First-principles data

Calculations on CsNiAsF6 (C2) with r2SCAN+U yield a site moments (Ni) of 1.73 μB.

Calculations on intermetallic FeNiAu2 (P4mm) with DFT (r2SCAN) yield a site moments (Fe) of 3.19 μB and a site moments (Ni) of 0.75 μB.

Calculations on barium plutonium ruthenium oxide (Ba4PuRu3O12) (R-3m) with r2SCAN+U yield a site moments (Pu) of 3.43 μB.

Calculations on Cs2RuI2F4 (C2/m) with r2SCAN+rVV10 yield a site moments (Ru) of 1.19 μB and a site moments (F) of 0.07 μB.

Calculations on iron tin germanide (Fe3SnGe) (R-3m) with DFT (r2SCAN) yield a site moments (Fe) of 2.57 μB, a site moments (Sn) of -0.08 μB and a site moments (Ge) of -0.16 μB.

With DFT (r2SCAN), we obtain for Sc5In2Te2 (Cmce) a site moments (In) of -0.03 μB.

Calculations on NiIrCl6 (P-31c) with r2SCAN+U+rVV10 yield a site moments (Ni) of 1.64 μB and a site moments (Ir) of -0.45 μB.

With DFT (r2SCAN), we obtain for Sc2HfIn (P21/m) a site moments (Hf) of 0.34 μB and a site moments (In) of -0.03 μB.

With DFT (r2SCAN), we obtain for intermetallic Ba2LaAu (P4mm) a site moments (La) of 0.10 μB.

With DFT (r2SCAN), we obtain for intermetallic Ni2Pt3Au (P4/mmm) a site moments (Ni) of 1.05 μB.

Calculations on copper uranium sulfide (Cu2U3S7) (P63) with DFT (r2SCAN) yield a site moments (U) of 1.94 μB.

Calculations on potassium neptunium tin bromide (KNpSnBr6) (P-31c) with r2SCAN+U yield a site moments (Np) of 3.78 μB.

Calculations on intermetallic Ni2Ir (Cmcm) with DFT (r2SCAN) yield a site moments (Ir) of 0.42 μB.

With DFT (r2SCAN), we obtain for copper cadmium plutonium oxide (CuCdPu2O8) (Cmmm) a site moments (Cu) of -0.68 μB and a site moments (Pu) of 1.90 μB.

Calculations on Ni3PtO6 (R3) with r2SCAN+U yield a site moments (Pt) of -0.17 μB.

Calculations on cerium plutonium nitride (Ce2PuN4) (Pbam) with DFT (r2SCAN) yield a site moments (Ce) of 0.17 μB and a site moments (Pu) of 3.46 μB.

Calculations on K3WF8 (Cmc21) with r2SCAN+U yield a site moments (W) of 0.48 μB.

Calculations on Laves phase Ti2Ni3Si with DFT (r2SCAN) yield a site moments (Ti) of 0.57 μB and a site moments (Ni) of 0.07 μB.

With r2SCAN+U, we obtain for potassium sodium uranium bromide (KNaUBr6) (P-31c) a site moments (U) of 1.97 μB.

Calculations on Mn2Ru (Cmcm) with DFT (r2SCAN) yield a site moments (Ru) of 0.10 μB.

Calculations on CsVO(PO4) (P212121) with r2SCAN+U yield a site moments (V) of 0.71 μB.

With DFT (r2SCAN), we obtain for Sc3HfFe8 (R3m) a site moments (Hf) of -0.75 μB.

Calculations on Rb5EuMo4O16 (P2/m) with DFT (r2SCAN) yield a site moments (Eu) of 5.96 μB.

With DFT (r2SCAN), we obtain for intermetallic FeCo6Ni (Amm2) a site moments (Fe) of 2.91 μB and a site moments (Ni) of 0.72 μB.